Computed values

Task: estimate the rev-vdW-DF2 result for an ordered monolayer of the alcohol C4H10O (R-OH → RO* + ½ H2, R = butyl) on bare Co(0001) (5.44 molecules per nm², 2 per cell) (remark: not checked against measurements; uncertain by about 0.2 μB).
Answer: ΔM$_{spin}$ of the FM slab upon adsorption 0.1 μB per molecule